B<sub>2</sub>O<sub>5</sub>Th [#15] was studied in r2SCAN meta-GGA, where its electron occupation of the 6d subshell per thorium atom equals 1.3, its thorium 6d band centre (filled states only, valence band top at zero) equals -3.30 eV, its electron occupation of the 5f subshell per thorium atom equals 0.6, its thorium 5f band centre (filled states only, valence band top at zero) equals -2.18 eV, its electron occupation of the 2p subshell per boron atom equals 1.0 and its boron 2p band centre (filled states only, valence band top at zero) equals -4.41 eV.

PmPrRb<sub>2</sub>Se<sub>4</sub> [#10] was studied in r²SCAN+rVV10, where its electron occupation of the 4p subshell per rubidium atom equals 6.0, its rubidium 4p band centre (filled states only, valence band top at zero) equals -10.30 eV, its electron occupation of the 5d subshell per praseodymium atom equals 1.8, its electron occupation of the 5d subshell per promethium atom equals 1.8, its electron occupation of the 4p subshell per selenium atom equals 4.9 and its selenium 4p band centre (filled states only, valence band top at zero) equals -1.33 eV.

IrPt5 [C2/m] was studied in r2SCAN meta-GGA, where its electron occupation of the 5d subshell per iridium atom equals 7.8, its centre of gravity of the occupied Ir 5d states with respect to the Fermi energy equals -3.42 eV, its electron occupation of the 5d subshell per platinum atom equals 8.9 and its centre of gravity of the occupied Pt 5d states with respect to the Fermi energy equals -3.61 eV.

Co2NiCu [P4mm] was studied in r2SCAN meta-GGA, where its electron occupation of the 3d subshell per cobalt atom equals 7.7, its centre of gravity of the occupied Co 3d states with respect to the Fermi energy equals -2.89 eV, its electron occupation of the 3d subshell per nickel atom equals 8.9, its centre of gravity of the occupied Ni 3d states with respect to the Fermi energy equals -2.08 eV, its electron occupation of the 3d subshell per copper atom equals 9.7 and its centre of gravity of the occupied Cu 3d states with respect to the Fermi energy equals -3.10 eV.

GeInPt [#166] was studied in r2SCAN meta-GGA, where its electron occupation of the 5d subshell per platinum atom equals 9.0, its centre of gravity of the occupied Pt 5d states with respect to the Fermi energy equals -3.94 eV, its electron occupation of the 5s subshell per indium atom equals 1.1, its centre of gravity of the occupied In 5s states with respect to the Fermi energy equals -6.01 eV, its electron occupation of the 5p subshell per indium atom equals 1.9 and its centre of gravity of the occupied In 5p states with respect to the Fermi energy equals -4.04 eV.

Within r²SCAN+rVV10, CsYP2Se7 [C2] is found to have an electron occupation of the 5p subshell per cesium atom of 6.0, a cesium 5p band centre (filled states only, valence band top at zero) of -7.73 eV, an electron occupation of the 4d subshell per yttrium atom of 1.7, an electron occupation of the 3p subshell per phosphorus atom of 2.9, an electron occupation of the 4p subshell per selenium atom of 4.5 and a selenium 4p band centre (filled states only, valence band top at zero) of -1.99 eV.

La3RhIrPdSn3 [P-6] was studied in r2SCAN meta-GGA, where its electron occupation of the 5p subshell per tin atom equals 2.7 and its centre of gravity of the occupied Sn 5p states with respect to the Fermi energy equals -2.55 eV.

Within r2SCAN meta-GGA, Sc<sub>5</sub>Zn [#12] is found to have an electron occupation of the 3d subshell per scandium atom of 1.9, a centre of gravity of the occupied Sc 3d states with respect to the Fermi energy of -0.92 eV, an electron occupation of the 3d subshell per zinc atom of 9.9 and a centre of gravity of the occupied Zn 3d states with respect to the Fermi energy of -7.16 eV.